Calculated properties

Formula  Space group  Theory  Mean atomic volume [Å3/atom]
CdHg2MgTe4  #121  DFT (PBEsol)  34.2
GdIn2  P6/mmm  SCAN+rVV10  24.9